Calculated properties

Compound & Space group & System & Functional & Remark & Result \\
\hline
Ge6S5Se & P2/m & - & SevenNet-0 (machine-learned potential) & without LO-TO splitting & highest zone-center phonon frequency 212 cm-1 \\
Au1 In3 & P63/mmc, No. 194 & - & r²SCAN & doubtful & density of states within about 0.2 eV of the Fermi level 0.417 states/eV per atom \\
Ta3Nb4N7 & I4/mmm & I4/mmm order with 38% unlike pairs & WC & doubtful: it includes the strain energy of another functional's geometry & energy relative to the I4/mmm order with 57% unlike pairs 8.439 meV/atom \\
Al4TeSeS2 & P3m1 & +1.5% uniaxial strain along [1-100] & HSE06+D3(BJ) & - & computed band gap 0.95 eV \\